Computed values

## W (110), bare, (cyclopentadienyl)tris(dimethylamido)hafnium adsorbed on a full inhibitor layer of pyridine (bound by pyridine → C5H4N* + ½ H2; 4.7 per nm²), less one molecule per cell,, 1.48 nm² cell, gas at 10 Pa
transition-state theory on rev-vdW-DF2//r2SCAN+rVV10 results
remark: not checked against measurements; with estimated vibrations
log10(equilibrium coverage) of the molecularly adsorbed species at 250 °C, as a fraction of sites and with reactions neglected: -6.9

## bare (111)-oriented iridium surface, C atom (bonded to H and 2 C, and to Ir of the surface; C-C 1.44 to 1.45 Å, C-surface Ir 2.34 Å) of intact adsorbed CoCp2, coverage 0.98 per nm²
RPBE ΔSCF on r2SCAN+rVV10 geometries results
remark: not checked against measurements; partly dissociated, with a bond stretched by over 18%
carbon 1s core-electron binding energy shift (ΔCEBE) from C bonded to 4 H in gaseous CH4, after addition of the work function of the surface without adsorbate: -1.23 eV

## atomic oxygen adsorbed on the Ru(0001) surface with 2.5 preadsorbed acetylacetonate ligands per nm², 1.59 nm² cell, acac: acetylacetonate
rev-vdW-DF2 results
minimum adsorbate–surface O–Ru distance: 2.00 Å

## CH3CH2CH2CH3(ads) → CH3CH2CH2CH2(ads) + H(ads) on Si-terminated Mo3Si(110)
RPBE//rev-vdW-DF2 results
remark: the barrier may be too low, as DFT didn't follow the whole path
energy of the activated complex relative to the reactant in the gas phase: 1.59 eV

## free-standing wurtzite (P6_3mc) GaN(11-20) slab with 10 cation layers, with 4 H2O taken up on each face per 29 Å² cell
r2SCAN+rVV10 results
remark: not checked against measurements
mean bond length of NH bound to 3 cations (inside the film): 1.95 Å
mean Bader charge of NH bound to 3 cations (inside the film): -1.06 e

## Li2AgAl (F-43m), r2SCAN structure
r2SCAN results
ballistic conductance per unit area across the (001) plane: 0.850 ×10¹⁵ S/m²
ballistic conductance per unit area across the (110) plane: 0.828 ×10¹⁵ S/m²
ballistic conductance per unit area across the (111) plane: 0.856 ×10¹⁵ S/m²

## HCl on AlN(10-10) with every top Al capped by one OH and every top N capped by one H, coverage 1.08 per nm², reacted: split into Cl (unbound) and H (on O), 1 Cl-H bond opened
r2SCAN+rVV10 results
remark: not checked against measurements; the surface is metastable, as it has a lower form
adsorption energy with surface reaction, referenced to the gas-phase molecule (exothermic negative): -0.81 eV

## InGaZnO4 in the amorphous phase, Zn atom (bonded to 4 O; to 5 O without the defect; 3.06 Å from the defect) at an O vacancy (charge +2; the missing O was bonded to 2 In and 1 Ga; nearest metals Ga at 2.4 Å, In at 2.5 Å, In at 2.5 Å, Ga at 3.0 Å and Zn at 3.1 Å)
LAK on r2SCAN geometries results
remark: such values missed their lab check; a learned potential made the glass
nuclear quadrupole coupling constant C_Q of ⁶⁷Zn: 31.3 MHz

## bare (100)-oriented copper surface, ordered monolayer of the thiol C12H26S (R-SH → RS* + ½ H2, R = dodecyl), 4.51 molecules per nm², 2 per cell
rev-vdW-DF2 results
remark: this kind of calculation missed its lab check; without the metal adatoms that real thiolates bind
film thickness from the topmost atom of the uncoated substrate to the topmost atom of the monolayer, ignoring hydrogen: 14.2 Å

## Si0.5Ge0.5(100), with OH on each dimer's Si and H on its Ge, on alternate sides of the row, band of the bend of GeH bonded to Ge and two Si (4 modes per cell), 1.2 nm² cell
r2SCAN+rVV10 results
remark: one random arrangement of the alloy
ω_harm (intensity-weighted mean): 564 1/cm
harmonic band position after H → D exchange: 403 1/cm

## the gas-phase reaction W(NtBu)2I2 → W(NtBu)2I + I
PBE0-D3(BJ) results
r(W-I), leaving ligand, reactant geometry: 2.636 Å
summed Wiberg-Mayer bond order to the departing ligand: 0.86
relaxed force constant of the bond that breaks: 182 N/m
QTAIM charge of the leaving ligand in the reactant: -0.45 e
non-ZPE-corrected dissociation energy to fragments in their unrelaxed geometries: 368 kJ mol⁻¹

## metal-insulator-metal stack of amorphous HfO2 and amorphous SiO2 with TiN(001) electrodes (oxygen excess of 1.7 nm⁻²), Hf atom (bonded to 1 C at 2.00 Å and 5 O at 2.11 to 2.36 Å; bonded to the added C; 3.6 Å into the amorphous HfO2 from the electrode's outer plane) at C on O's site (2.1 Å into the amorphous HfO2 from the electrode's outer plane) in a stack
LAK ΔSCF on r2SCAN geometries results
remark: atoms' shifts narrowly missed their lab check; one small model of the interface; includes a wider rearrangement of the stack; the oxide's binding energies are probably too high
Hf 4f core-level shift relative to the free HfF4 molecule (solid BE from EF, molecular BE from E_vac): -8.99 eV